Calculations on Ti incorporated on the Ta sublattice in scandium tantalate (ScTaO₄) [Pnc2] with hybrid DFT (HSE06) yield a (-1/-2) level relative to the valence band maximum of 4.47 eV and a (-1/-2) level's depth below the conduction band minimum of 0.77 eV.